Calculated properties

[DFT-LDA] NdSF in P4/nmm: largest atomic spin magnetic moment = 3.230 Bohr magnetons
[WC] Mn₆ZrGe₆ in P6/mmm, spin-parallel state (remark: doubtful): spin polarization near the Fermi level = 9.56 %
[optB88-vdW] TaRbCl₆ in Cmme, pressure: 2.5 GPa (remark: doubtful): me* = 3.00 mₑ
[HSEsol] Co2Pd2Cu3 in Imm2, +2% uniaxial strain along [100], other dimensions held: magnetic moment per atom = 0.7 Bohr magnetons per atom
[HISS] PtCrF₆ in P1̄, spins antiparallel between neighbouring (010) planes: largest atomic spin magnetic moment = 2.508 Bohr magnetons
[GGA-PBEsol] Sn4As3P in Pm-3m (remark: without LO-TO splitting): top zone-centre optical mode = 176 cm-1
[DFT-LDA] Al₄Co₃Pt in P4/mmm, +1.5% [110] uniaxial strain, lateral dimensions fixed: calculated band gap Eg = 0.0 eV
[r2SCAN meta-GGA] Sn₁₃C in Imm2: electronic DOS in a window of about ±0.4 eV centered on the Fermi energy = 0.159 states/eV per atom
[HSE06 hybrid DFT] Zn₅Ag in P6̄2m: cell volume per atom = 15 Å³/atom
[TM] InLa₅Se₄ in I4/m (remark: doubtful: it includes the strain energy of another functional's geometry): formation energy from the elements = -1.7 eV per atom
[HSE06 hybrid DFT] WRh₂MnO₈ in Cmmm: calculated band gap Eg = 0.0 eV
[HSE06 hybrid DFT] Be₂CdMgSe₄ in P3m1: stiffness matrix element C33 = 144.5 GPa, stiffness matrix element C44 = 15.21 GPa, Voigt-Reuss-Hill Poisson ratio ν_VRH = 0.332, longitudinal wave velocity of the polycrystalline aggregate = 4.530 km s⁻¹, aggregate shear-wave velocity VS = 2.270 km s⁻¹, ΘD (elastic) = 270.4 K
[r2SCAN+D3(BJ)] ThSi2-type YSi2 in I41/amd: formation energy from the elements = -0.6 eV per atom
[vdW-DF-cx] C₆H₁₂CuN₂O₈ in P1̄ (remark: doubtful: it includes the strain energy of another functional's geometry): formation energy from the elements = -0.6 eV per atom
[BLYP] CdBr2, sheet, +1% uniaxial strain in its plane, at right angles to a shortest lattice vector: E_strained − E_unstrained = 0.156 meV per atom, uniaxial membrane stress (negative in compression) = 0.183 N/m
[r2SCAN meta-GGA] Li3YBi2 in P-3m1: formation energy from the elements = -0.8 eV per atom